Simulation summary

TiCl4 on the bare palladium (111) surface, undissociated, 0.95 molecules/nm² by vdW-DF2 -> shortest bond length between an Ti atom of the adsorbate and an Pd atom of the surface 2.42 Å